Simulation summary

According to r2SCAN, orthorhombic ZnS (Pnma) has a net magnetic moment μ of 0.0 μB per atom.
According to a fit to the RPA's screening (on r2SCAN's bands), Li3VO4 (Pmn21) has a screening parameter μ of 1.35 Å⁻¹.
At the r2SCAN level, tetragonal Co₂EuGeSi (I4mm) shows a volume per atom of 16 Å3/atom.
According to r2SCAN+rVV10, the cubic Ga₇Ni₃(110) surface (Im3̄m) (another termination, nonmagnetic calculation) has a specific surface energy of 1.5 J m⁻².
At the r2SCAN level, ThCo2GaGe (P4/nmm) shows a ΔHf of -0.5 eV per atom.
According to HSE06, the −3% strained C-terminated 3C-SiC(111) surface functionalized with ⅔ CN and ⅓ P has an ionization energy of 10.7 eV and an Eea of 8.75 eV.
At the PBE level, the hexagonal Cu₂Ba(0001) surface (P6/mmm) shows a vacuum work function of 1.9 eV.
According to r2SCAN+rVV10, the tetragonal Ba₅Si₃(103) surface (I4/mcm) has a specific surface energy of 0.7 J m⁻².